Calculated properties

Ba2PtAu [Amm2], (001) surface
functional: r²SCAN
r2SCAN E_ads(N2, molecular): -0.17 eV

cubic Ti6PtZn [Pm-3], (100)-oriented surface
functional: r²SCAN
r2SCAN E_ads(N2, molecular): -2.85 eV

tetragonal Mn3Al [I4/mmm], (112)-oriented surface
functional: r²SCAN
r2SCAN E_ads(N2, molecular): -0.43 eV